DFT results

At the PBEsol level, the (11-20) surface of MgCd2STe2 [P3m1] (11.0 Å film) shows a calculated electronic band gap of 1.52 eV.
At the HSE06 level, the (010) surface of Bi2Ba2O2Te3 [C2/m] (6.5 Å film) shows a calculated electronic band gap of 0.00 eV.
According to PBEsol+DMFT, RuCo4Si5 [Cmmm] has a calculated electronic band gap of 0.00 eV.
At the r²SCAN+D3(BJ) level, the (110) surface of AgPtLa2Mg4 [Amm2] (9.7 Å film) shows a calculated electronic band gap of 0.00 eV.
According to PBEsol, the (110) surface of RhSn4 [Ccce] (5.5 Å film) has a calculated electronic band gap of 0.00 eV.
According to HISS, the (100) surface of AlB2N2P [I-4m2] (7.4 Å film) has a calculated electronic band gap of 1.41 eV.
According to HSE06, the (100) surface of ScNbSi [P4/nmm] (9.6 Å film) has a calculated electronic band gap of 0.00 eV.
At the HSE06 level, ScGe2 [Fddd] shows a calculated electronic band gap of 0.00 eV. In the lab, ScGe2 (ZrSi2 type) shows a band gap of 0 eV (a metal, no gap).
At the HSE06 level, CrTa3 [P4/mmm] shows a calculated electronic band gap of 0.00 eV.
According to PBEsol, Sn2Sc6Si [P-62m] has a calculated electronic band gap of 0.00 eV.
According to PBEsol+DMFT, Ni2Pd3Co2 [R3m] has a calculated electronic band gap of 0.00 eV.
According to rev-vdW-DF2, the (100) surface of ZnMg2N2 [C2/m] (9.3 Å film) has a calculated electronic band gap of 1.00 eV.
According to r²SCAN+SOC, the (10-10) surface of Hf2ScN3 [P-3m1] (5.5 Å film) has a calculated electronic band gap of 0.00 eV.
According to HSE06, the (110) surface of MoGeO4 [I41md] (6.8 Å film) has a calculated electronic band gap of 1.84 eV.
According to HSE06, the (11-20) surface of hcp Sn [P63/mmc] (11.8 Å film) has a calculated electronic band gap of 0.00 eV. Measurements on bulk Sn (α) find a band gap of 0.0 eV (300 K, direct).
At the PBEsol+DMFT level, the (10-11) surface of RhPt [R-3m] (4.7 Å film) shows a calculated electronic band gap of 0.00 eV.
According to TM, MoTi2C2N [Imm2] has a calculated electronic band gap of 0.00 eV.
According to r²SCAN+SOC, the (100) surface of Ru2YbGe2 [I4/mmm] (6.3 Å film) has a calculated electronic band gap of 0.00 eV.
According to PBEsol, Cd3HgBeSTe4 [Pm] has a calculated electronic band gap of 0.23 eV.
At the HSE06 level, the (10-10) surface of Sr2Mg6Sn3 [P-62m] (22.4 Å film) shows a calculated electronic band gap of 0.00 eV.
According to HSE06, the (100) surface of Cu13Pt2 [P-1] (10.6 Å film) has a calculated electronic band gap of 0.00 eV.
According to HSE06, the (11-20) surface of Ga4PdRh2Y [R-3m] (8.4 Å film) has a calculated electronic band gap of 0.00 eV.
According to DD-RSH-CAM, AlKTe2 [C2/c] has a calculated electronic band gap of 3.40 eV.
At the PBEsol level, Li2AcBS4 [I-42m] shows a calculated electronic band gap of 1.75 eV.